Simulation summary

formula, space group, functional, remark, electron effective mass m* [mₑ]
Bi4O4TeS, Cmmm, DFT (PBEsol), doubtful: the gap is so narrow that the bands may be inverted, 0.15